Formula & Symmetry & Case & Theory & Density of states within about 0.4 eV of the Fermi level [states/eV per atom] \\
\hline
Sn3 Ti5 & P6_3/mcm & under biaxial strain of +2.4% in the (0001) plane & PW91 & 0.996 \\